Simulation summary

r²SCAN gives Fe4Pd5 (I4/mmm, No. 139) a volume of 13.9 Å³ per atom.

r²SCAN predicts that Y2MgIn9 (P4/mmm, No. 123) has a volume of 24.4 Å³ per atom.

r²SCAN gives SrHfP2 (R3m, No. 160) a volume of 23.0 Å³ per atom.

r²SCAN gives HfPd7 (Fm-3m, No. 225) a volume of 15.4 Å³ per atom.